HCO* on Mo(110) with C5H5 preadsorbed at 2.3 nm⁻², supercell area of 1.75 nm²; RPBE//rev-vdW-DF2 (remark: the same calculation in rev-vdW-DF2 missed its lab check on clean surfaces; the clean surface's cell may differ in width); change in adsorption energy relative to the clean surface (positive = weaker binding) 0.31 eV
bare (100) face of TiN, reaction Mo(PhEt)2 → C16H19Mo* + H* (by C-H scission, on the surface's metal atoms; Mo(PhEt)2 = bis(ethylbenzene)molybdenum) at a full inhibitor layer of bis(dimethylamino)dimethylsilane (bound by SiMe2(NMe2)2 → SiC4H12N* + C2H6N*; 1.1 per nm²), surface cell area 1.78 nm²; r2SCAN+rVV10; q_Bader of the reacting Ti atom at the transition state 1.90 e; q_Bader of the reacting C atom at the transition state -0.28 e; q_Bader of the reacting H atom at the transition state -0.13 e